Simulation summary

Compound & Space group & Functional & Formation energy [eV per atom] \\
\hline
C$_{4}$H$_{6}$F$_{4}$Li$_{2}$N$_{2}$O$_{11}$S$_{4}$ & P-1 & r2SCAN+rVV10 & -1.10 \\